| Formula | Space group | System | Theory | Remark | Electron affinity (semilocal DFT) [eV] | Ionization potential (semilocal DFT) [eV] | experimental value |
|---|---|---|---|---|---|---|---|
| rhombohedral HgIn₂Se₂ | R3̄m, No. 166 | (0001) slab | r2SCAN+rVV10 | - | 4.70 | 5.45 | - |
| rhombohedral Ba₃W₂O₉ | R3̄c, No. 167 | (011̄2) slab | r²SCAN | - | 2.30 | 6.33 | - |
| UTiNb2O10 | Fddd | (001) surface | r2SCAN+rVV10 | - | 6.90 | 9.27 | - |
| trigonal Na₂Sn₄O₉ | P3̄c1, No. 165 | (101̄4) slab | r²SCAN | about 1.9 eV less on a face of like energy | 4.99 | 7.42 | - |
| monoclinic La₂Hf₃O₉ | C2/m, No. 12 | (010) slab | r2SCAN+rVV10 | a learned potential puts a cut that couldn't be used 0.31 J/m² lower; the crystal distorts in a learned potential | 1.90 | 6.03 | - |
| double perovskite Sr₂YSbO₆ | - | (001) slab | r²SCAN | from the mean of two faces 1.2 eV apart; about 1.5 eV more on a face of like energy | 0.36 | 5.23 | - |
| Ag2Ga2Te3S | C2 | (110) surface | r2SCAN+rVV10 | - | 4.31 | 5.25 | - |
| tetragonal Hg₂CdZnS₄ | I4̄2m, No. 121 | (001) slab | r2SCAN+rVV10 | - | 4.88 | 5.68 | - |
| alpha-PbO | P4/nmm | (001) surface | r2SCAN+rVV10 | - | 2.86 | 4.31 | - |
| monoclinic ZnFeSi₂O₆ | C2/c, No. 15 | (110) slab | r2SCAN+rVV10 | about 0.8 eV less on a face of like energy | 3.92 | 4.82 | - |
| thallium magnesium fluoride fluoroperovskite | - | (100) slab | r2SCAN+rVV10 | - | 1.54 | 6.11 | - |
| monoclinic HgCd₂Te₃ | Cc, No. 9 | (010) slab | r2SCAN+rVV10 | - | 4.80 | 5.40 | - |
| 4H-tin disulfide | - | (0001) slab | r2SCAN+rVV10 | - | 5.45 | 6.87 | SnS2 (P-3m1): electron affinity = 4.16 eV (single crystal, 300 K, slight surface contamination, possible band bending, XPS and IPES), ionisation energy = 6.44 eV (single crystal, 300 K, slight surface contamination, possible band bending, XPS) |
| monoclinic K₂CdSnO₄ | C2, No. 5 | (100) slab | r2SCAN+rVV10 | - | 4.33 | 6.54 | - |
| rhombohedral ZnHfF₆ | R3̄, No. 148 | (011̄2) slab | r2SCAN+rVV10 | - | 3.23 | 10.07 | - |
| orthorhombic Mg₂InSbN₄ | Pmn2₁, No. 31 | (010) slab | r2SCAN+rVV10 | - | 3.79 | 5.31 | - |
| monoclinic Cu₂CdGeTe₂Se₂ | C2, No. 5 | (100) slab | r2SCAN+rVV10 | - | 4.36 | 4.69 | - |
| beta-bismuth ferrite | Pnma, No. 62 | (100) slab | r2SCAN+U+rVV10 | about 0.4 eV less on a face of like energy | 3.79 | 6.00 | - |
| tetragonal CdZn₄O₅ | I4̄m2, No. 119 | (1110) slab | r2SCAN+rVV10 | - | 5.29 | 5.99 | - |
| trigonal Cd₂SeS | P3m1, No. 156 | (101̄0) slab | r2SCAN+rVV10 | - | 4.89 | 6.07 | - |
| rhombohedral TlBO₃ | R3̄c, No. 167 | (101̄4) slab | r2SCAN+rVV10 | - | 5.95 | 7.18 | - |
| hexagonal KZnSb | P6₃/mmc, No. 194 | (0001) slab | r2SCAN+rVV10 | about 2.4 eV more on a face of like energy | 0.42 | 1.50 | - |
| Sr2TiO4 | Pbam | (111) surface | r²SCAN | the crystal distorts in a learned potential | 0.67 | 3.74 | - |
| MgMnO₃ ilmenite | - | (0001) slab | r2SCAN+U+rVV10 | - | 3.30 | 5.92 | - |